r2SCAN run on tetragonal Ga2LaZn2 (P4/nmm) finished: interband imaginary permittivity ε″ at 3 eV = 18, interband imaginary permittivity ε″ at 5 eV = 7.8
r2SCAN run on hexagonal Ca2Ge3Zn (P6_3/mmc) finished: interband imaginary permittivity ε″ at 3 eV = 21, interband imaginary permittivity ε″ at 5 eV = 5.7
r2SCAN run on tetragonal Pt4Si3Y2Zn (P-4m2) finished: interband imaginary permittivity ε″ at 0.5 eV = 66, interband imaginary permittivity ε″ at 0.75 eV = 40, interband imaginary permittivity ε″ at 1 eV = 26, interband imaginary permittivity ε″ at 1.25 eV = 18, interband imaginary permittivity ε″ at 1.5 eV = 15, interband imaginary permittivity ε″ at 2 eV = 11
r2SCAN run on rhombohedral Pd (R-3m) finished: interband imaginary permittivity ε″ at 3 eV = 10, interband imaginary permittivity ε″ at 5 eV = 5.3
r2SCAN run on Pt4AuP (C2/c) finished: interband imaginary permittivity ε″ at 0.5 eV = 87, interband imaginary permittivity ε″ at 0.75 eV = 49, interband imaginary permittivity ε″ at 1 eV = 38, interband imaginary permittivity ε″ at 1.25 eV = 30, interband imaginary permittivity ε″ at 1.5 eV = 25, interband imaginary permittivity ε″ at 2 eV = 19
r2SCAN run on cubic RuTa3 (Pm-3n) finished: interband imaginary permittivity ε″ at 3 eV = 22, interband imaginary permittivity ε″ at 5 eV = 8.8
r2SCAN+rVV10 run on rhombohedral SbSn2Te (R-3m) finished: interband imaginary permittivity ε″ at 0.5 eV = 8.0, interband imaginary permittivity ε″ at 0.75 eV = 2.6, interband imaginary permittivity ε″ at 1 eV = 14, interband imaginary permittivity ε″ at 1.25 eV = 80, interband imaginary permittivity ε″ at 1.5 eV = 62, interband imaginary permittivity ε″ at 2 eV = 29
r2SCAN run on monoclinic IrSc2Si (P2_1/m) finished: interband imaginary permittivity ε″ at 3 eV = 13, interband imaginary permittivity ε″ at 5 eV = 11
r2SCAN+rVV10 run on LaBi2Sb (P4/mmm) finished: interband imaginary permittivity ε″ at 3 eV = 15, interband imaginary permittivity ε″ at 5 eV = 6.1
r2SCAN run on tetragonal GaNiPtTi (I-4m2) finished: interband imaginary permittivity ε″ at 0.5 eV = 28, interband imaginary permittivity ε″ at 0.75 eV = 36, interband imaginary permittivity ε″ at 1 eV = 37, interband imaginary permittivity ε″ at 1.25 eV = 33, interband imaginary permittivity ε″ at 1.5 eV = 35, interband imaginary permittivity ε″ at 2 eV = 26
r2SCAN run on Sc3Ag2Ga3 (Cmcm) finished: interband imaginary permittivity ε″ at 3 eV = 10, interband imaginary permittivity ε″ at 5 eV = 9.8
r2SCAN run on orthorhombic In2Sn3Sr3 (Cmcm) finished: interband imaginary permittivity ε″ at 3 eV = 14, interband imaginary permittivity ε″ at 5 eV = 4.6
r2SCAN run on Cu15ZnAl4 (P4/mmm) finished: interband imaginary permittivity ε″ at 0.5 eV = 46, interband imaginary permittivity ε″ at 0.75 eV = 13, interband imaginary permittivity ε″ at 1 eV = 5.5, interband imaginary permittivity ε″ at 1.25 eV = 3.1, interband imaginary permittivity ε″ at 1.5 eV = 2.0, interband imaginary permittivity ε″ at 2 eV = 1.5
r2SCAN run on tetragonal Al2LaPtRh (P4/nmm) finished: interband imaginary permittivity ε″ at 3 eV = 10, interband imaginary permittivity ε″ at 5 eV = 6.4
r2SCAN run on tetragonal AlAu5Cu4 (P4/mmm) finished: interband imaginary permittivity ε″ at 0.5 eV = 109, interband imaginary permittivity ε″ at 0.75 eV = 51, interband imaginary permittivity ε″ at 1 eV = 23, interband imaginary permittivity ε″ at 1.25 eV = 15, interband imaginary permittivity ε″ at 1.5 eV = 9.9, interband imaginary permittivity ε″ at 2 eV = 6.6
r2SCAN run on NdS (Fm-3m) finished: interband imaginary permittivity ε″ at 3 eV = 0.69, interband imaginary permittivity ε″ at 5 eV = 4.3
r2SCAN+rVV10 run on tetragonal Ba2BiPt4Sb3 (P-4m2) finished: interband imaginary permittivity ε″ at 0.5 eV = 60, interband imaginary permittivity ε″ at 0.75 eV = 33, interband imaginary permittivity ε″ at 1 eV = 21, interband imaginary permittivity ε″ at 1.25 eV = 25, interband imaginary permittivity ε″ at 1.5 eV = 18, interband imaginary permittivity ε″ at 2 eV = 13
r2SCAN run on tetragonal AsLaNi2P (P4/nmm) finished: interband imaginary permittivity ε″ at 3 eV = 10, interband imaginary permittivity ε″ at 5 eV = 8.3
r2SCAN run on La2Pd2Al (P4/mbm) finished: interband imaginary permittivity ε″ at 0.5 eV = 68, interband imaginary permittivity ε″ at 0.75 eV = 60, interband imaginary permittivity ε″ at 1 eV = 31, interband imaginary permittivity ε″ at 1.25 eV = 25, interband imaginary permittivity ε″ at 1.5 eV = 20, interband imaginary permittivity ε″ at 2 eV = 17
r2SCAN run on trigonal Co5Fe (P-3m1) finished: interband imaginary permittivity ε″ at 3 eV = 19, interband imaginary permittivity ε″ at 5 eV = 4.5
r2SCAN run on A15 AuZr3 (Pm-3n) finished: interband imaginary permittivity ε″ at 3 eV = 11, interband imaginary permittivity ε″ at 5 eV = 7.3
r2SCAN run on hexagonal Ga6Ir4La (P-6m2) finished: interband imaginary permittivity ε″ at 0.5 eV = 111, interband imaginary permittivity ε″ at 0.75 eV = 57, interband imaginary permittivity ε″ at 1 eV = 42, interband imaginary permittivity ε″ at 1.25 eV = 32, interband imaginary permittivity ε″ at 1.5 eV = 24, interband imaginary permittivity ε″ at 2 eV = 21
r2SCAN run on orthorhombic AlAu8Ti2 (Immm) finished: interband imaginary permittivity ε″ at 0.5 eV = 60, interband imaginary permittivity ε″ at 0.75 eV = 48, interband imaginary permittivity ε″ at 1 eV = 39, interband imaginary permittivity ε″ at 1.25 eV = 35, interband imaginary permittivity ε″ at 1.5 eV = 24, interband imaginary permittivity ε″ at 2 eV = 19
r2SCAN run on hexagonal Ta3Zr4 (P6/mmm) finished: interband imaginary permittivity ε″ at 3 eV = 21, interband imaginary permittivity ε″ at 5 eV = 8.2